LaScCu₁₀ [#47] was studied in r2SCAN, where its reflectance at 450 nm equals 48 %, its reflectance at 550 nm equals 52 %, its reflectance at 633 nm equals 57 % and its reflectance at 650 nm equals 59 %.
Within r2SCAN, Ni₃IrSi₂ [#26] is found to have a reflectance at 450 nm of 47 %, a reflectance at 550 nm of 48 %, a reflectance at 633 nm of 50 % and a reflectance at 650 nm of 51 %.
Within r2SCAN, Ca2Ni4Sn3Ge [P-4m2] is found to have a reflectance at 450 nm of 38 %, a reflectance at 550 nm of 51 %, a reflectance at 633 nm of 61 % and a reflectance at 650 nm of 62 %.
Within r2SCAN, Y₂ZrIr₄Ge₃ [#115] is found to have a reflectance at 450 nm of 49 %, a reflectance at 550 nm of 43 %, a reflectance at 633 nm of 43 % and a reflectance at 650 nm of 43 %.
HfTaMo [Imma] was studied in r2SCAN, where its reflectance at 450 nm equals 64 %, its reflectance at 550 nm equals 60 %, its reflectance at 633 nm equals 59 % and its reflectance at 650 nm equals 58 %.
Within r2SCAN, Y₂IrGa [#11] is found to have a reflectance at 450 nm of 46 %, a reflectance at 550 nm of 50 %, a reflectance at 633 nm of 54 % and a reflectance at 650 nm of 54 %.
Fe₅Co [#123] was studied in r2SCAN, where its reflectance at 450 nm equals 49 %, its reflectance at 550 nm equals 52 %, its reflectance at 633 nm equals 55 % and its reflectance at 650 nm equals 55 %.
Within r2SCAN, HoPt₂Si₂ [#129] is found to have a reflectance at 450 nm of 35 %, a reflectance at 550 nm of 41 %, a reflectance at 633 nm of 47 % and a reflectance at 650 nm of 49 %.
CaLaNi₈B₂ [#191] was studied in r2SCAN, where its reflectance at 450 nm equals 53 %, its reflectance at 550 nm equals 62 %, its reflectance at 633 nm equals 59 % and its reflectance at 650 nm equals 58 %.
BaAu₂Zn₂ [#129] was studied in r2SCAN, where its reflectance at 450 nm equals 67 %, its reflectance at 550 nm equals 58 %, its reflectance at 633 nm equals 64 % and its reflectance at 650 nm equals 65 %.
ordered Sn₀.₅Ge₀.₅As₀.₅P₀.₅ [#156] was studied in r2SCAN+rVV10, where its reflectance at 450 nm equals 56 %, its reflectance at 550 nm equals 53 %, its reflectance at 633 nm equals 50 % and its reflectance at 650 nm equals 51 %.
InIr₄Te₈ [#216] was studied in r2SCAN+rVV10, where its reflectance at 450 nm equals 38 %, its reflectance at 550 nm equals 38 %, its reflectance at 633 nm equals 40 % and its reflectance at 650 nm equals 39 %.